formula & symmetry & case & functional & result \\
\hline
LiY3S3Te2 & P-62m, no. 189 & - & SCAN & ΔHf -1.55 eV atom⁻¹ \\
ZrNb3C2N2 & P3m1, no. 156 & neutral C vacancy (next to 3 Nb and 3 Zr), calculated in a cell of 32 atoms & PBEsol & DOS near EF (about ±0.4 eV) 0.391 states/eV per atom \\
LuZrPt2Au2 & Cm & - & PBE & cell volume per atom 18.9 Å³ per atom \\
ordered Ge0.125Si0.875 & P-43m, no. 215 & - & PW91 & calculated largest gap near EF 0.393 eV; calculated energy gap between occupied and unoccupied states 0.393 eV \\